Within ωB97M(2)//PBE0-D3(BJ), the gas-phase reaction Al(N(CH3)2)2(hfac) → AlH(N(CH3)2)(hfac) + CH3NCH2 (hfac: hexafluoroacetylacetonate) (remark: not checked against measurements) is found to have a reaction enthalpy at 298 K of 165.7 kJ/mol.
Within optB88-vdW//PBE0-D3(BJ), the gas-phase reaction MoO2I2 → MoO2I + I (remark: not checked against measurements) is found to have a reaction enthalpy at 298 K of 296.1 kJ/mol.
Within rev-vdW-DF2//PBE0-D3(BJ), the gas-phase reaction CH2CHCHCCH2 → CH2CCHCCH + H2 (remark: not checked against measurements) is found to have a reaction enthalpy at 298 K of 181.2 kJ/mol.
Within PW6B95-D3(BJ)//ωB97X-D3(BJ), the protonolysis reaction IrCl₃(g) + HI(g) → IrCl₂I(g) + HCl(g) (remark: the same calculation in ωB97M-V missed its lab check on transition metals' reaction enthalpies; strong spin-orbit coupling is left out) is found to have a reaction enthalpy at 298 K of -57.9 kJ/mol.
Within ωB97M(2)//PBE0-D3(BJ), the gas-phase reaction Ta(OtBu)5 + H2S → Ta(OtBu)4(SH) + tBuOH (remark: not checked against measurements) is found to have a reaction enthalpy at 298 K of 14.7 kJ/mol.
the gas-phase ligand-exchange reaction PtCl₂(CO)₂ + BH₃ → PtHCl(CO)₂ + BH₂Cl was studied in ωB97M-V//ωB97X-D3(BJ) (remark: not checked against measurements), where its reaction enthalpy at 298 K equals -80.7 kJ/mol, its Gibbs energy of reaction at 100 °C and 1 bar equals -91.1 kJ/mol, its Gibbs energy of reaction at 200 °C and 1 bar equals -93.9 kJ/mol, its Gibbs energy of reaction at 300 °C and 1 bar equals -96.7 kJ/mol and its Gibbs energy of reaction at 400 °C and 1 bar equals -99.4 kJ/mol.
Within PBE0-D3(BJ), the gas-phase reaction InH3 → InH + H2 (remark: not checked against measurements) is found to have a reaction enthalpy at 298 K of 17.5 kJ/mol and a reaction entropy at 298 K and 1 bar of 109 J/(mol K).
the gas-phase ligand exchange HfCl4 + SiH3N(CH3)2 → Hf(N(CH3)2)Cl3 + SiH3Cl was studied in PBE0-D3(BJ)//ωB97X-D3(BJ) (remark: not checked against measurements), where its reaction enthalpy at 298 K equals 20.9 kJ/mol.
Within CCSD(T)//ωB97X-D3(BJ), the gas-phase protolysis MoOCl4 + N2H4 → MoO(NH2NH)Cl3 + HCl (remark: the same calculation in ωB97M-V missed its lab check on transition metals' reaction enthalpies) is found to have a reaction enthalpy at 298 K of -67.1 kJ/mol.
Within PBE0-D3(BJ), the gas-phase reaction CH2CHI → C2H2 + HI (remark: not checked against measurements) is found to have a reaction enthalpy at 298 K of 152.1 kJ/mol and a reaction entropy at 298 K and 1 bar of 123 J/(mol K).
the gas-phase reaction AlH3(NMe3) + NH3 → AlH2(NH2)(NMe3) + H2 was studied in ωB97M(2)//PBE0-D3(BJ) (remark: not checked against measurements), where its reaction enthalpy at 298 K equals -65.2 kJ/mol.
Within PW6B95-D3(BJ)//ωB97X-D3(BJ), the reaction AlCl₃(g) + SiH₂Cl₂(g) → Al(SiHCl₂)Cl₂(g) + HCl(g) (remark: not checked against measurements) is found to have a reaction enthalpy at 298 K of 144.0 kJ/mol.
Within r²SCAN+rVV10//PBE0-D3(BJ), the gas-phase reaction Al(EtCp)I2 → AlHI2 + cyclo[C(CHCH3)CHCHCHCH] (remark: not checked against measurements) is found to have a reaction enthalpy at 298 K of 195.4 kJ/mol.
the gas-phase reaction CH2CHCHCH2 → CH2CHCCH2 + H was studied in ωB97M-V//PBE0-D3(BJ), where its reaction enthalpy at 298 K equals 413.6 kJ/mol.
Within PBE0-D3(BJ)//ωB97X-D3(BJ), the protonolysis reaction TiI₄(g) + N₂H₄(g) → Ti(NH₂NH)I₃(g) + HI(g) (remark: the same calculation in ωB97M-V missed its lab check on transition metals' reaction enthalpies) is found to have a reaction enthalpy at 298 K of -7.9 kJ/mol.
the gas-phase ligand-exchange reaction Ti(CH₃)Cl₃ + BH₃ → TiH(CH₃)Cl₂ + BH₂Cl was studied in CCSD(T)//ωB97X-D3(BJ) (remark: not checked against measurements), where its reaction enthalpy at 298 K equals 97.8 kJ/mol.
Within rev-vdW-DF2//PBE0-D3(BJ), the gas-phase reaction RhCl3 → RhCl2 + Cl (remark: not checked against measurements; a ground state's spin is unsure) is found to have a reaction enthalpy at 298 K of 255.8 kJ/mol.
the gas-phase reaction GaEt3 + NH3 → GaEt2(NH2) + C2H6 was studied in ωB97M(2)//PBE0-D3(BJ) (remark: not checked against measurements), where its reaction enthalpy at 298 K equals -73.0 kJ/mol.
Within PBE0-D3(BJ), the gas-phase reaction Mg(NHtBu)2 → Mg(NH2)(NHtBu) + Me2C=CH2 (remark: not checked against measurements) is found to have a reaction enthalpy at 298 K of 69.6 kJ/mol and a reaction entropy at 298 K and 1 bar of 193 J/(mol K).
Within CCSD(T)//ωB97X-D3(BJ), the protonolysis reaction SnCl₂(g) + CH₃OH(g) → Sn(CH₃O)Cl(g) + HCl(g) is found to have a reaction enthalpy at 298 K of 43.7 kJ/mol.
Within r²SCAN-D4//PBE0-D3(BJ), the gas-phase reaction GaMe2(OMe) → GaHMe2 + HCHO (remark: not checked against measurements) is found to have a reaction enthalpy at 298 K of 163.7 kJ/mol.
Within r²SCAN-D4//ωB97X-D3(BJ), the gas-phase ligand-exchange reaction B(CH₃)₃ + AlH₃ → BH(CH₃)₂ + AlH₂(CH₃) (remark: not checked against measurements) is found to have a reaction enthalpy at 298 K of 6.9 kJ/mol.
Within r²SCAN-D4//ωB97X-D3(BJ), the gas-phase silylation Pt(MeCp)(CH3)3 + Si2H6 → Pt(MeCp)(SiH3)(CH3)2 + SiH3CH3 (remark: not checked against measurements) is found to have a reaction enthalpy at 298 K of -112.8 kJ/mol.
Within ωB97M-V//ωB97X-D3(BJ), the gas-phase oxidative addition RhCl(PF3) + SiH2Cl2 → Rh(SiH2Cl)Cl2(PF3) (remark: this method missed its lab check on transition metals' reaction enthalpies) is found to have a reaction enthalpy at 298 K of -89.5 kJ/mol, a Gibbs energy of reaction at 100 °C and 1 bar of -23.6 kJ/mol, a Gibbs energy of reaction at 200 °C and 1 bar of -5.0 kJ/mol, a Gibbs energy of reaction at 300 °C and 1 bar of 13.6 kJ/mol and a Gibbs energy of reaction at 400 °C and 1 bar of 32.1 kJ/mol.